DFT results

## In-Ga-O in the amorphous phase (In:Ga at. ratio 1:2), O atom (bonded to 2 In and 1 Ga; to 2 In and 2 Ga without the defect; 3.14 Å from the defect) at interstitial H (charge -1; as H on metal; nearest metals Ga at 1.6 Å, In at 1.9 Å, Ga at 2.9 Å, Ga at 3.3 Å and In at 3.6 Å)
r2SCAN meta-GGA results
remark: not checked against measurements; a learned potential made the glass; usually not the lowest form at this charge; without the cell's charged background, about 0.2 eV higher per unit of positive charge; with the core hole its sign may differ
initial-state O 1s binding energy relative to the average for oxygen in the defect-free film: -0.41 eV
O 1s binding energy shift without final-state effects, relative to the same atom in the absence of the defect: -0.06 eV